Formula  Space group  Method  Remark  B/G ratio  vl [km/s]  Speed of sound (transverse waves) [km/s]  Debye-averaged speed of sound [km/s]  Debye temperature [K]  κ_min [W/(m·K)]  experiment
TaNb5C6  C2/m, No. 12  r2SCAN  metallic, and in good metals electrons carry most of the heat  1.46  8.28  4.96  5.48  729  2.0  -
C20H12N2O2  P-1  r2SCAN+rVV10  -  2.23  3.87  2.05  2.29  325  1.0  -
Pd2Cu2AgAu2  C2/m  r2SCAN  metallic, and in good metals electrons carry most of the heat  4.25  3.92  1.66  1.88  226  0.66  -
Ca6MgAl2  Immm, No. 71  r2SCAN  metallic, and in good metals electrons carry most of the heat  1.89  5.04  2.81  3.13  288  0.57  -
NdAlH6  R-3m  r2SCAN  -  1.38  6.05  3.67  4.06  576  1.7  -
Ca2TiIr4Si3  P-4m2, No. 115  r2SCAN  metallic, and in good metals electrons carry most of the heat  2.43  5.11  2.63  2.95  340  0.87  -
Ni5GeP2  Immm  r2SCAN  metallic, and in good metals electrons carry most of the heat  3.14  5.83  2.76  3.10  406  1.2  -
La3UO6Cl3  P6_3/m, No. 176  r2SCAN  -  2.01  4.66  2.55  2.84  328  0.82  -
Ba4PdPt  C2/m, No. 12  r2SCAN+rVV10  metallic, and in good metals electrons carry most of the heat  2.51  2.07  1.06  1.18  99  0.18  -
Ba5Bi2P  C2/c  r2SCAN+rVV10  metallic, and in good metals electrons carry most of the heat  2.16  2.76  1.48  1.65  139  0.26  -
Sc2Se3  P-31c  r2SCAN  -  1.59  4.76  2.78  3.09  316  0.68  -
SrLa2Ta2N6  I4/mmm  r2SCAN  -  1.79  5.55  3.14  3.49  418  1.1  -
CaMnCuC  P4/nmm, No. 129  r2SCAN  metallic, and in good metals electrons carry most of the heat  2.19  5.46  2.91  3.25  394  1.0  -
tetragonal chalcocite (Cu2S)  -  r2SCAN  -  3.19  4.90  2.31  2.60  317  0.89  Cu2S (phase not stated): Debye temperature = 145 K
Y2Pt4SnGe3  P-4m2, No. 115  r2SCAN  metallic, and in good metals electrons carry most of the heat  7.24  3.58  1.22  1.39  155  0.47  -
MgMn3Cl8  R-3m, No. 166  r2SCAN+U+rVV10  -  1.84  3.80  2.13  2.37  250  0.56  -